1. monoclinic AlGa4As4Sb (space group #8): PBEsol volume 24 Å³/atom
2. zinc-blende SiGe: SevenNet-0 (machine-learned potential) volume 22 Å³/atom
3. Sb4Se3SI4 (space group Pm): PBE+D3 volume 32 Å³/atom
4. GaB3N3As (space group Cm): PBE+D3(BJ) volume 12 Å³/atom
5. orthorhombic Al2GaP2As (space group #44): PBE volume 22 Å³/atom
6. TaNbWSe4S2 (space group Cm): PBE+D3(BJ) volume 20 Å³/atom
7. trigonal barium calcium tantalum oxide Ba2CaTa3O9 (space group #164): PBEsol volume 13 Å³/atom
8. BiSbS3 (space group C2/m): PBE+D3(BJ) volume 25 Å³/atom
9. cubic Ag4BrCl3 (space group #215): PET-MAD-S 1.6 (machine-learned potential) volume 28 Å³/atom
10. PtSeTe (space group P3m1): PET-MAD-S 1.6 (machine-learned potential) (remark: doubtful: it relaxed to a cell whose proportions differ from the given one's by over 8%) volume 24 Å³/atom
11. monoclinic In4TeSeS2 (space group #8): SevenNet-l3i5+D3(BJ) (machine-learned potential) volume 30 Å³/atom
12. monoclinic lithium scandium fluoride LiScF4 (space group #12): PBE volume 11 Å³/atom
13. tetragonal Co2Ag intermetallic (space group #139): PET-OMat-S (machine-learned potential) volume 13 Å³/atom
14. TiTaSi4 (space group Amm2): PBEsol volume 14 Å³/atom
15. CdIn2 (space group C2/m): PET-OMAD-S (machine-learned potential) (remark: doubtful: it relaxed to a cell whose proportions differ from the given one's by over 8%) volume 24 Å³/atom
16. monoclinic aluminum gallium antimonide Al5GaSb6 (space group #8): SevenNet-l3i5 (machine-learned potential) volume 30 Å³/atom